{"compound": "Li2W2O7", "space_group": "P-1, No. 2", "method": "r2SCAN+rVV10", "heat of formation [eV atom⁻¹]": -2.4}
{"compound": "Y8TcSi7O28", "space_group": "P1, No. 1", "method": "r²SCAN", "remark": "the magnetic order is undecided", "magnetic moment per atom [μ_B/atom]": 0.0}